Calculated properties

Formula & Symmetry & System & Theory & Result & measured \\
\hline
cubic BAs & F-43m & +3% biaxial strain in the (001) plane & SCAN & hole effective mass (harmonic mean over directions) 0.212 m_e; strain energy 23.07 meV per atom; mean biaxial stress (tension positive) 8.828 GPa & - \\
AuIn2 & Fm-3m, cubic & +1% uniaxial strain along [001] & SevenNet-0 (machine-learned potential) & strain energy 0.207 meV per atom; uniaxial tensile stress (negative in compression) 0.266 GPa & - \\
ClO3Rb & R3m, rhombohedral & - & PBE+D3 & heat of formation -0.9 eV/atom & formation enthalpy = -392.4 kJ/mol (298 K) \\
antifluorite potassium selenide & - & - & GLLB-SC & me* 0.41 m_e & - \\